DFT results

Compound; Space group; Theory; Remark; Energy of mixing from TiO and ZrO in the P-62m structure [meV/atom]
ordered Zr0.5Ti0.5O; P321, no. 150; DFT-PBE; doubtful; 34.80